[PBEsol on rescaled r2SCAN geometries] an extra O atom in amorphous MoN, in one cell, at the most stable site, with nearby atoms Mo 2.11, Mo 2.12, Mo 2.12, Mo 2.15 Å away, without zero-point energy (remark: not checked against measurements; a most stable site has a host atom moved to another place, and a lower one may have been missed; a learned potential made the glass): solution energy per atom at the energetically most favourable site, relative to spin-triplet O₂(g) = -3.14 eV
[DFT-r2SCAN] an extra N atom in amorphous Ti35Si22N43, in one cell, at the most stable site, with nearby atoms Si 1.69, Ti 1.98, Ti 2.04, Ti 2.11 Å away, without zero-point energy (remark: not checked against measurements; a learned potential made the glass): dissolution energy per atom from gaseous N₂ at the most stable site = -1.67 eV
[PBEsol on rescaled r2SCAN geometries] additional S atom in a-WSi₂, in one cell, at the most stable site, with nearby atoms W 2.34, W 2.40, W 2.40, Si 2.41 Å away, without zero-point energy (remark: not checked against measurements; a most stable site has a host atom moved to another place, and a lower one may have been missed; a learned potential made the glass): solution energy per atom at the energetically most favourable site, relative to spin-triplet S₂(g) = -1.25 eV
[DFT-r2SCAN] additional Ar atom in a-TiN, mean over cells, without zero-point energy (remark: not checked against measurements; the glass itself settled at a site, which makes this unsure; a most stable site has a host atom moved to another place, and a lower one may have been missed; a site's energy may be too low, if the glass itself settled; a learned potential made the glass): lowest solution energy per atom vs. Ar gas = 2.44 eV
[DFT-r2SCAN] additional H atom in a-Ta₅₀Si₂₀N₃₀, in one cell, at the most stable site, with nearby atoms Ta 1.85, Ta 1.85, N 2.41 Å away, without zero-point energy (remark: not checked against measurements; a learned potential made the glass): dissolution energy per atom from gaseous H₂ at the most stable site = -0.22 eV
[RPBE on rescaled r2SCAN geometries] an extra N atom in amorphous W36Si14N50, in one cell, at the most stable site, with nearby atoms Si 1.69, W 1.87, W 2.17 Å away, without zero-point energy (remark: not checked against measurements; a learned potential made the glass): dissolution energy per atom from gaseous N₂ at the most stable site = -0.86 eV
[PBEsol on rescaled r2SCAN geometries] additional Br atom in a-WN, in one cell, at the most stable site, with nearby atoms W 2.55, W 2.58, W 2.58, N 2.63, N 2.71, N 2.81, N 2.81, W 3.02, W 3.21, W 3.22 Å away, without zero-point energy (remark: not checked against measurements; a site's energy may be too low, if the glass itself settled; a most stable site has a host atom moved to another place, and a lower one may have been missed; a learned potential made the glass): dissolution energy per atom from gaseous Br₂ at the most stable site = 0.97 eV
[DFT-r2SCAN] additional N atom in a-W₂C, mean over cells, without zero-point energy (remark: not checked against measurements; a most stable site has a host atom moved to another place, and a lower one may have been missed; a learned potential made the glass): dissolution energy per atom from gaseous N₂ at the most stable site = -1.19 eV
[RPBE on rescaled r2SCAN geometries] additional N atom in a-Ta₇₅Si₂₅, in one cell, at the most stable site, with nearby atoms Ta 2.09, Ta 2.11, Ta 2.17, Ta 2.18, Ta 2.26, Ta 2.26 Å away, without zero-point energy (remark: not checked against measurements; a learned potential made the glass): dissolution energy per atom from gaseous N₂ at the most stable site = -2.23 eV